DFT results

| crystal | method | remark | result |
|---|---|---|---|
| the reaction RhF6* + BH2* → RhF5* + BH2F* on Rh(111) | rev-vdW-DF2 | further bonds break past the saddle | d_TS(Rh-F), breaking bond 2.07 Å; fluorine-boron distance in the activated complex (bond being formed) 1.99 Å; magnitude of the TS imaginary frequency with the slab atoms held fixed 268 cm^-1; total net Bader charge of the adsorbed species in the TS geometry -1.04 e; ZPE correction to the forward barrier 0.01 eV |
| surface reaction RhF3* → RhF2* + F* on the Si-terminated MnP-type RhSi(011) surface (axes b < a < c) | rev-vdW-DF2 | a reactant or product has no intact minimum; further bonds break past the saddle | d_TS(Rh-F), breaking bond 2.26 Å; magnitude of the TS imaginary frequency with the slab atoms held fixed 162 cm^-1; total net Bader charge of the adsorbed species in the TS geometry -1.68 e; ZPE correction to the forward barrier -0.02 eV |